DFT results

- Ta6PtGa [Pm-3]: r²SCAN Drude plasma energy ħΩ_p 3.51 eV, rms band velocity at the Fermi level 2.69 ×10⁵ m/s, ρ0 × λ 12.9 ×10⁻¹⁶ Ω m²
- Nb5RhTe12 [C2/m]: r2SCAN+rVV10 Drude plasma energy ħΩ_p 2.62 eV, rms band velocity at the Fermi level 4.04 ×10⁵ m/s, ρ0 × λ 30.8 ×10⁻¹⁶ Ω m², minimum plasma frequency 0.55 eV, maximum Drude plasma frequency 3.26 eV, best-axis ρλ 20.4 ×10⁻¹⁶ Ω m²
- CaAgSi2 [Cmcm]: r²SCAN Drude plasma energy ħΩ_p 4.14 eV, rms band velocity at the Fermi level 7.52 ×10⁵ m/s, ρ0 × λ 22.8 ×10⁻¹⁶ Ω m², minimum plasma frequency 3.13 eV, maximum Drude plasma frequency 4.65 eV, best-axis ρλ 19.2 ×10⁻¹⁶ Ω m²
- BaCaNi4Si2 [P-6m2]: r²SCAN Drude plasma energy ħΩ_p 4.95 eV, rms band velocity at the Fermi level 5.39 ×10⁵ m/s, ρ0 × λ 11.8 ×10⁻¹⁶ Ω m², minimum plasma frequency 0.76 eV, maximum Drude plasma frequency 6.04 eV, best-axis ρλ 7.98 ×10⁻¹⁶ Ω m²
- Al12AuSc4 [Im-3m]: r²SCAN Drude plasma energy ħΩ_p 3.21 eV, rms band velocity at the Fermi level 4.67 ×10⁵ m/s, ρ0 × λ 24.3 ×10⁻¹⁶ Ω m²
- Ca2Zn4Ga3Ge [P-4m2]: r²SCAN Drude plasma energy ħΩ_p 5.52 eV, rms band velocity at the Fermi level 8.24 ×10⁵ m/s, ρ0 × λ 14.0 ×10⁻¹⁶ Ω m², minimum plasma frequency 4.32 eV, maximum Drude plasma frequency 6.03 eV, best-axis ρλ 12.0 ×10⁻¹⁶ Ω m²
- CrFe2V3 [P4/mmm]: r²SCAN Drude plasma energy ħΩ_p 4.47 eV, rms band velocity at the Fermi level 3.97 ×10⁵ m/s, ρ0 × λ 10.3 ×10⁻¹⁶ Ω m², minimum plasma frequency 4.34 eV, maximum Drude plasma frequency 4.73 eV, best-axis ρλ 9.05 ×10⁻¹⁶ Ω m²
- SSe2TeY4 [P2/m]: r²SCAN Drude plasma energy ħΩ_p 3.23 eV, rms band velocity at the Fermi level 5.47 ×10⁵ m/s, ρ0 × λ 27.7 ×10⁻¹⁶ Ω m², minimum plasma frequency 2.07 eV, maximum Drude plasma frequency 3.70 eV, best-axis ρλ 21.6 ×10⁻¹⁶ Ω m²
- Ag2Cu5 [C2/m]: r²SCAN Drude plasma energy ħΩ_p 8.15 eV, rms band velocity at the Fermi level 10.9 ×10⁵ m/s, ρ0 × λ 8.27 ×10⁻¹⁶ Ω m², minimum plasma frequency 7.95 eV, maximum Drude plasma frequency 8.24 eV, best-axis ρλ 7.80 ×10⁻¹⁶ Ω m²
- Pb4Pt [P4/nbm]: r²SCAN Drude plasma energy ħΩ_p 4.73 eV, rms band velocity at the Fermi level 6.79 ×10⁵ m/s, ρ0 × λ 16.4 ×10⁻¹⁶ Ω m², minimum plasma frequency 4.62 eV, maximum Drude plasma frequency 4.94 eV, best-axis ρλ 15.1 ×10⁻¹⁶ Ω m²
- PaReAl2 [P21/m]: r²SCAN Drude plasma energy ħΩ_p 2.32 eV, rms band velocity at the Fermi level 2.56 ×10⁵ m/s, ρ0 × λ 24.9 ×10⁻¹⁶ Ω m², minimum plasma frequency 1.94 eV, maximum Drude plasma frequency 2.59 eV, best-axis ρλ 21.0 ×10⁻¹⁶ Ω m²
- PbPd6Sc [P4/mmm]: r²SCAN Drude plasma energy ħΩ_p 3.85 eV, rms band velocity at the Fermi level 5.98 ×10⁵ m/s, ρ0 × λ 21.9 ×10⁻¹⁶ Ω m², minimum plasma frequency 3.79 eV, maximum Drude plasma frequency 3.96 eV, best-axis ρλ 20.1 ×10⁻¹⁶ Ω m²
- MoTiV4 [F-43m]: r²SCAN Drude plasma energy ħΩ_p 3.08 eV, rms band velocity at the Fermi level 1.51 ×10⁵ m/s, ρ0 × λ 9.94 ×10⁻¹⁶ Ω m²
- Ag3Au4Sn2 [P-1]: r²SCAN Drude plasma energy ħΩ_p 6.04 eV, rms band velocity at the Fermi level 10.7 ×10⁵ m/s, ρ0 × λ 14.8 ×10⁻¹⁶ Ω m², minimum plasma frequency 5.68 eV, maximum Drude plasma frequency 6.25 eV, best-axis ρλ 13.8 ×10⁻¹⁶ Ω m²
- GaSc [I4_1/amd]: r²SCAN Drude plasma energy ħΩ_p 3.06 eV, rms band velocity at the Fermi level 3.18 ×10⁵ m/s, ρ0 × λ 18.1 ×10⁻¹⁶ Ω m², minimum plasma frequency 2.29 eV, maximum Drude plasma frequency 3.38 eV, best-axis ρλ 15.1 ×10⁻¹⁶ Ω m²
- D023 ZrAl3 [I4/mmm]: r²SCAN Drude plasma energy ħΩ_p 4.45 eV, rms band velocity at the Fermi level 7.44 ×10⁵ m/s, ρ0 × λ 19.3 ×10⁻¹⁶ Ω m², minimum plasma frequency 3.52 eV, maximum Drude plasma frequency 4.85 eV, best-axis ρλ 16.3 ×10⁻¹⁶ Ω m²
- ScZr2Al6 [P6/mmm]: r²SCAN Drude plasma energy ħΩ_p 4.31 eV, rms band velocity at the Fermi level 6.21 ×10⁵ m/s, ρ0 × λ 16.9 ×10⁻¹⁶ Ω m², minimum plasma frequency 2.60 eV, maximum Drude plasma frequency 6.50 eV, best-axis ρλ 7.97 ×10⁻¹⁶ Ω m²
- Ca3Cu2Ir2Si4 [Immm]: r²SCAN Drude plasma energy ħΩ_p 3.41 eV, rms band velocity at the Fermi level 5.23 ×10⁵ m/s, ρ0 × λ 22.6 ×10⁻¹⁶ Ω m², minimum plasma frequency 1.86 eV, maximum Drude plasma frequency 4.04 eV, best-axis ρλ 16.0 ×10⁻¹⁶ Ω m²
- Ag6MgY2 [C2/m]: r²SCAN Drude plasma energy ħΩ_p 4.12 eV, rms band velocity at the Fermi level 5.23 ×10⁵ m/s, ρ0 × λ 16.6 ×10⁻¹⁶ Ω m², minimum plasma frequency 3.90 eV, maximum Drude plasma frequency 4.35 eV, best-axis ρλ 14.9 ×10⁻¹⁶ Ω m²
- Heusler CrRu2Sn: r²SCAN Drude plasma energy ħΩ_p 0.31 eV, rms band velocity at the Fermi level 1.58 ×10⁵ m/s
- AlRhZr [P-62m]: r²SCAN Drude plasma energy ħΩ_p 3.33 eV, rms band velocity at the Fermi level 3.66 ×10⁵ m/s, ρ0 × λ 18.0 ×10⁻¹⁶ Ω m², minimum plasma frequency 2.50 eV, maximum Drude plasma frequency 4.56 eV, best-axis ρλ 10.6 ×10⁻¹⁶ Ω m²
- Ba4BiSn [I4_1/amd]: r²SCAN Drude plasma energy ħΩ_p 1.92 eV, rms band velocity at the Fermi level 4.87 ×10⁵ m/s, ρ0 × λ 70.9 ×10⁻¹⁶ Ω m², minimum plasma frequency 1.85 eV, maximum Drude plasma frequency 1.95 eV, best-axis ρλ 69.0 ×10⁻¹⁶ Ω m²
- AlNbNi2 [P6_3/mmc]: r²SCAN Drude plasma energy ħΩ_p 2.18 eV, rms band velocity at the Fermi level 2.21 ×10⁵ m/s, ρ0 × λ 26.7 ×10⁻¹⁶ Ω m², minimum plasma frequency 1.93 eV, maximum Drude plasma frequency 2.30 eV, best-axis ρλ 25.0 ×10⁻¹⁶ Ω m²
- L21 AlNi2V: r²SCAN Drude plasma energy ħΩ_p 3.51 eV, rms band velocity at the Fermi level 2.74 ×10⁵ m/s, ρ0 × λ 11.2 ×10⁻¹⁶ Ω m²